DFT results

## SiGe4C (Cm)
AM05 results
formation energy: 0.39 eV per atom

## Sn5GeN8 (Pm)
SevenNet-l3i5 (machine-learned potential) results
formation energy: 0.23 eV per atom